Simulation summary

| formula | space group | system | theory | result |
|---|---|---|---|---|
| Mg₂Zn₃Se₄Te | #44 | - | AK13 | mean electron effective mass 0.29 electron masses |
| ZrSn₂S₄Se₂ | #156 | ε_[112̄0] = +1.5%, uniaxial | r2SCAN+D3(BJ) | lowest optical phonon at the zone centre (negative if imaginary) 20.95 cm⁻¹ |